RbHgCl3 (Pm-3m) | PET-MAD-S 1.6 (machine-learned potential) | G_Hill 12.47 GPa | Hill-averaged Young's modulus 33.16 GPa | elastic stiffness constant C11 55.64 GPa | elastic stiffness constant C12 20.80 GPa | elastic stiffness constant C44 9.95 GPa | Voigt-Reuss-Hill Poisson ratio ν_VRH 0.330
Mg5ZnO6 (P4/mmm) | PBE+U+D3(BJ) | G_Hill 117.7 GPa | Hill-averaged Young's modulus 284.2 GPa | elastic stiffness constant C11 329.0 GPa | elastic stiffness constant C12 59.02 GPa | elastic stiffness constant C13 97.08 GPa
Cs3RbF4 (Cmmm) | PET-MAD-S 1.6 (machine-learned potential) | G_Hill 12.61 GPa | Hill-averaged Young's modulus 32.44 GPa
InGaSe2 (R3m) | PET-MAD-S 1.6+D3(BJ) (machine-learned potential) | G_Hill 17.92 GPa | Hill-averaged Young's modulus 45.07 GPa | elastic stiffness constant C11 81.61 GPa | elastic stiffness constant C12 23.61 GPa | elastic stiffness constant C13 12.68 GPa | elastic stiffness constant C33 39.02 GPa